Computed values

* Sb2S3 (R-3m), sheet, 2 layers: HSE06@PBE ionisation energy 5.79 eV
* AgCu3O2 (R-3m), (0001)-oriented surface, slab thickness = 12.5 Å: PBE ionisation energy 5.31 eV
* CaAsTe3 (R-3), two-dimensional crystal, 2L: HSE06@PBE ionisation energy 5.90 eV
* MgSiP2 (Pna21), (010) surface, 12.1 Å film: HSE06 ionisation energy 6.14 eV
* rock-salt RbCl (Fm-3m), (001) surface, 13.4 Å film: HSE06@PBE ionisation energy 7.02 eV
* antifluorite rubidium sulphide, (111)-oriented surface, slab thickness = 18.1 Å: PBE+D3 ionisation energy 2.91 eV
* CsLiS (P63/mmc), (11-20)-oriented surface, slab thickness = 4.3 Å: r²SCAN ionisation energy 3.58 eV
* CuZnO2 (Pmma), (110) surface, 7.9 Å film: PBEsol+D3(BJ) ionisation energy 4.78 eV
* InAl2AsSb2 (P3m1), (11-20) surface, 8.7 Å film: HSE06 ionisation energy 5.28 eV
* K2PdAs2 (Cmcm), (100)-oriented surface, slab thickness = 13.2 Å: RPBE ionisation energy 2.46 eV
* MgO (Fm-3m), (110) surface, 10.4 Å film: r2SCAN+D4 ionisation energy 4.82 eV; vs experiment: MgO (Fm-3m): ionisation energy = 6.7 eV (MIES)
* hafnium titanate (I41md), (110)-oriented surface, slab thickness = 7.1 Å: PBEsol ionisation energy 7.61 eV
* GeSiO4 (Pmn21), (100)-oriented surface, slab thickness = 7.0 Å: HSE06@PBE ionisation energy 8.35 eV
* Zn2STe (P3m1), (11-20) surface, 8.1 Å film: PBEsol+D3(BJ) ionisation energy 5.49 eV
* wurtzite magnesium telluride, (11-20)-oriented surface, slab thickness = 11.5 Å: r²SCAN ionisation energy 6.16 eV
* HfSiC2 (R3m), (11-20)-oriented surface, slab thickness = 4.9 Å: PBEsol ionisation energy 3.76 eV
* 6H-zinc sulphide, (10-10)-oriented surface, slab thickness = 7.8 Å: PBE0@PBE ionisation energy 6.27 eV; vs experiment: ZnS (phase not stated): ionisation energy = 7.5 eV
* Ga2SeS (P3m1), sheet, 1 layer: LDA (remark: doubtful) ionisation energy 6.47 eV
* lead(II) bromide (R-3m), two-dimensional crystal, 2L: rVV10 ionisation energy 7.01 eV
* lithium zinc phosphide, (110)-oriented film, with a thickness of about 8 Å: PBEsol ionisation energy 4.05 eV
* CdZn3S4 (P3m1), (11-20)-oriented surface, slab thickness = 5.9 Å: PBE ionisation energy 6.15 eV
* SrZrO3 (Pnma), (100) surface, 11.6 Å film: PBEsol ionisation energy 5.92 eV
* SnSi2CGe2 (Imm2), (100)-oriented surface, slab thickness = 3.6 Å: PBEsol ionisation energy 4.77 eV
* Ga3P3H2 (R3m), sheet, 1 layer: r2SCAN+D3(BJ) (remark: doubtful) ionisation energy 3.62 eV
* open-framework silicon (Si24), (001)-oriented surface, 12.8 Å thick hydrogen-passivated film: PBE ionisation energy 4.44 eV
* WTe2, neutral Te-on-W antisite in a sheet, 36-atom cell: HSE06 ionisation energy 4.76 eV
* InGaAlP3 (Cm), (010)-oriented surface, slab thickness = 7.9 Å: HSE06@PBE ionisation energy 5.92 eV
* CuZn2As2O8 (P-1), (001) surface, 18.8 Å film: r²SCAN ionisation energy 7.63 eV
* ZnF2, (001) film, about 8 Å thick: HSE06@PBE ionisation energy 9.54 eV
* HfTe2, sheet: r²SCAN ionisation energy 4.84 eV
* SnGeS2 (Pmc21), two-dimensional crystal, 1L nanosheet: rev-vdW-DF2 (remark: doubtful) ionisation energy 4.83 eV
* In3NPAs (P3m1), (11-20) surface, 6.0 Å film: r²SCAN ionisation energy 5.14 eV